* O_i in a-In-Zn-O (In:Zn = 2:1), site where it relaxes to a peroxide ion in the 0 charge state, with one O coordinated to In at 2.11 and 2.23 Å and the other to Zn at 1.97 Å and In at 2.20 Å: HSE06 (relaxed in HSE06) (remark: a learned potential made the glass; not checked against measurements, and a related check on crystals missed; the RPA puts such levels lower in energy; one site in one model) (−2/0) defect level below the bottom of the conduction band 0.38 eV
* a free-standing (111) film of 5 cation layers cut from cubic P-43m ZrO2, with 2 × (O replaced by 2 F) on each face per 45 Å² cell: r2SCAN+rVV10 (remark: not checked against measurements; the film left that phase as it relaxed, and what it became depends on the search) mean d(M–O_4c) at the surface 2.27 angstrom, average Bader charge of 4-fold coordinated surface O -1.35 e
* neutral Rh atom interacting with a neutral Tl atom in vacuum, lowest state found, positive when the dipole vector (− to +) points toward Tl: scalar-relativistic r2SCAN dipole moment at R = 1.5 Å 0.30 D, dipole moment at R = 1.6 Å 0.07 D, dipole moment at R = 1.8 Å -0.15 D, dipole moment at R = 2 Å -0.36 D, dipole moment at R = 2.2 Å 0.27 D, dipole moment at R = 2.4 Å 0.37 D
* gaseous Zr(NEtMe)3⁻, singlet, anion of: tris(ethylmethylamido)zirconium: ωB97X-D3(BJ) (remark: more diffuse functions might bind the anion more) net Hirshfeld charge on the Zr atom 0.16 e, least positive Hirshfeld charge on one ethylmethylamido ligand -0.40 e, most positive Hirshfeld charge on one ethylmethylamido ligand -0.38 e
* H2O* → OH* + H* on O-precovered, Si-terminated tetragonal MoSi2(112) (14.5 O/nm²), simulation cell of 1.24 nm² in the surface plane: optB88-vdW//rev-vdW-DF2 (remark: the same calculation in rev-vdW-DF2 missed its lab check on clean surfaces' barriers; the surface itself rearranges; the layer rearranges into a lower form than its reference; the layer has a lower arrangement that the search missed; the barrier may be too high, as the path starts above the reactants' lowest state; the layer rearranges into a higher form than its reference, and a lower one may exist; may include a further rebuilding of the surface) E_TS − E(separately adsorbed products) 2.03 eV
* β-Ga2O3 (space group C2/m) doped with 1.6×10²¹ cm⁻³ Br (2.78% substitution on the O sublattice), periodic array of neutral dopants, site beside 3 Ga (1 of them tetrahedral), at the undoped r2SCAN lattice, no spin-orbit coupling: LAK on r2SCAN geometries (remark: the same calculation in HSE06 missed its lab check; forms that distort the whole host were lower) Burstein–Moss shift of the undoped host at the same electron concentration in the rigid-band approximation 1.350 eV, optical mass m_opt of the unperturbed host bands filled to the same electron concentration 0.483 m_0, unscreened Drude plasma frequency of the pure host with equivalent rigid-band electron doping 2.13 eV
* the gas-phase dissociation WF(NH2) → WF + NH2: PBE0-D3(BJ)//ωB97X-D3(BJ) (remark: not checked against measurements; a ground state's spin is unsure) BDE(0 K) 4.17 eV
* fluorinated monoclinic HfO2(-111), with 18.3 F per nm², ligand transfer F* + Si(CH3)4 → CH3* + SiF(CH3)3, which hands CH3 to a top Hf atom (originally bonded to 5 F and 3 O), 1.31 nm² cell: HSE06-D3(BJ)//r2SCAN+rVV10 (remark: r2SCAN+rVV10 missed its lab check on barriers; a higher saddle may lie on the way; other bonds change too; the product has a lower form; the starting site has a lower form; the surface is metastable, as it has a lower form) E_a,overall (largest rise from any state to a later one, incl. desorption) 1.81 eV
* the aqueous equilibrium [Fe(H2O)6]³⁺ + C7H3NO4²⁻ ⇌ [Fe(C7H3NO4)(H2O)3]⁺ + 3 H2O, ligand, in any protonation state: dipicolinate: ωB97M-V/SMD//B3LYP-D4 with no outer waters (remark: this method missed its lab check; the method's mean absolute error on like measurements is 8.1 log units) log₁₀ K_bind (25 °C) 32.7, Δ_rG° at 25 °C -186.5 kJ mol⁻¹
* Ta–Cl bond scission of TaCl* to Ta* + Cl* over the Si termination of TaSi2(10-12): RPBE//rev-vdW-DF2 activation energy from the adsorbed reactant 1.80 eV
* amorphous MoO3 with 4.1 OH per nm² (a model of molybdenum's native oxide), reaction O-H* + Ru(tmm)(CO)3 → O-Ru(CO)3(tmm·H)* (Ru(tmm)(CO)3 = tricarbonyl(trimethylenemethane)ruthenium) at a full inhibitor layer of acetic acid (bound by AcOH + OH* → C2H3O2* + H2O; 4.1 per nm²), less one molecule per cell,, 1.46 nm² cell, gas at 10 Pa: transition-state theory on r2SCAN+rVV10 (remark: not checked against measurements; a structure isn't fully relaxed; from a constrained structure, not a true saddle; one patch of a glass that a learned potential made; the reference layer relaxed to a lower form; with estimated vibrations) activation energy of the reaction from the adsorbed state, from the local Arrhenius slope at 250 °C 0.95 eV, log10 A (s⁻¹), reaction from the adsorbed state, 250 °C 13.2, log10 k_fwd (k_fwd in s⁻¹, adsorbed reactant) at 250 °C 4.1, log10 of the back-reaction rate constant in s⁻¹ at 250 °C 3.2, log10(forward TOF / s⁻¹) at 250 °C, without the back reaction -4.9
* α-Si3N4, Li_i, growth conditions chosen to minimise the dopant's formation energy, Li chemical potential -1.22 eV referenced to the element: r2SCAN with HSE06 band edges (remark: a lower state may be missing; not checked against measurements) formation energy at the VBM for charge state +1 -2.35 eV, formation energy with the Fermi level at midgap 0.71 eV